With DFT-PBEsol, we obtain for cubic K2NbAsO6 (Fm-3m) (remark: without LO-TO splitting) an ω_max(Γ) of 834 cm^-1.

With MACE-MPA-0 (machine-learned potential), we obtain for KCaIrH6 (F-43m) a longitudinal wave velocity of the polycrystalline aggregate of 4.173 km s⁻¹, a speed of sound (shear waves, polycrystal) of 2.323 km s⁻¹ and a Debye temperature from elastic wave velocities of 335.5 K.

Calculations on triclinic AlInGa2S4Se2 (P1) (+2.4% strain along [010], no Poisson relaxation) with DFT-r2SCAN yield an E(ε) − E(0) of 2.510 meV per atom and a uniaxial normal stress (compression negative) of 1.352 GPa.

With DFT-PBEsol, we obtain for trigonal ordered In0.25Al0.75N (P3m1) (+1.6% isotropic strain within the (0001) plane) a computed smallest valence-to-conduction band gap at the same k-point of 1.493 eV.